First-principles data

Calculations on a (11-20)-oriented surface of CaAuAs in P6$_3$mc (8.8 Å thick layer) with LDA (remark: doubtful: it includes the strain energy of another functional's geometry) yield an E$_{surf}$ of 1.00 J/m^2.

Calculations on a (100)-oriented surface of YNbSi in P4/nmm (9.9 Å thick layer) with SOGGA (remark: doubtful: it includes the strain energy of another functional's geometry) yield an E$_{surf}$ of 2.06 J/m^2.

With r2SCAN, we obtain for a (110)-oriented surface of Zr$_3$Te in P4/mmm (5.2 Å thick layer) an E$_{surf}$ of 1.23 J/m^2.

Calculations on a (010)-oriented surface of ZnBi$_2$O$_4$ in C2/m (8.5 Å thick layer) with PBEsol yield an E$_{surf}$ of 0.66 J/m^2.